Computed values

Crystal  Space group  Case  Method  Remark  Result
Ni7B3  #186  Be_i center  DFT-r2SCAN  with one B atom pushed out of its site  excess volume of the cell with one added Be atom over the pristine cell 9.0 Å^3
Sr4Ti3O10  #139  Be_i center  DFT-r2SCAN  -  excess volume of the cell with one added Be atom over the pristine cell 13.6 Å^3; change in total magnetization of the cell upon insertion of one Be atom 0.00 μ_B
hexagonal Pd2Ge  P-62m  interstitial Be  DFT-r2SCAN  -  excess volume of the cell with one added Be atom over the pristine cell 11.2 Å^3; change in total magnetization of the cell upon insertion of one Be atom 0.00 μ_B
BaSrO2  R-3m  interstitial Be  DFT-r2SCAN  -  excess volume of the cell with one added Be atom over the pristine cell 3.6 Å^3; change in total magnetization of the cell upon insertion of one Be atom 0.00 μ_B
Zr6In2N  Fm-3m  interstitial Be  DFT-r2SCAN  -  excess volume of the cell with one added Be atom over the pristine cell 16.7 Å^3; change in total magnetization of the cell upon insertion of one Be atom -7.74 μ_B
L12 Cu3Al  Pm-3m  interstitial Be  DFT-r2SCAN  -  excess volume of the cell with one added Be atom over the pristine cell 12.2 Å^3; change in total magnetization of the cell upon insertion of one Be atom 0.00 μ_B
Hg2CdTe2S  Cmc21  interstitial Be  r²SCAN+rVV10  with one Cd atom pushed out of its site  excess volume of the cell with one added Be atom over the pristine cell -11.7 Å^3
V3B2  #127  Be_i center  DFT-r2SCAN  with one B atom pushed out of its site  excess volume of the cell with one added Be atom over the pristine cell 11.8 Å^3
Ni7PtSi8  #2  Be_i center  DFT-r2SCAN  -  excess volume of the cell with one added Be atom over the pristine cell 7.8 Å^3; change in total magnetization of the cell upon insertion of one Be atom 0.00 μ_B
FeGa3 (iron trigallide)  #136  Be_i center  DFT-r2SCAN  -  excess volume of the cell with one added Be atom over the pristine cell 9.0 Å^3; change in total magnetization of the cell upon insertion of one Be atom 1.94 μ_B
Ta3Ge  #82  Be_i center  DFT-r2SCAN  -  excess volume of the cell with one added Be atom over the pristine cell 8.6 Å^3; change in total magnetization of the cell upon insertion of one Be atom 0.00 μ_B
SrSiO3  P-1  interstitial Be  DFT-r2SCAN  -  excess volume of the cell with one added Be atom over the pristine cell 24.6 Å^3; change in total magnetization of the cell upon insertion of one Be atom 0.00 μ_B
ThFeAsN  #129  Be_i center  DFT-r2SCAN  -  excess volume of the cell with one added Be atom over the pristine cell -3.1 Å^3; change in total magnetization of the cell upon insertion of one Be atom 0.35 μ_B
Fe2CoSn  F-43m  interstitial Be  DFT-r2SCAN  -  excess volume of the cell with one added Be atom over the pristine cell 11.5 Å^3; change in total magnetization of the cell upon insertion of one Be atom 0.25 μ_B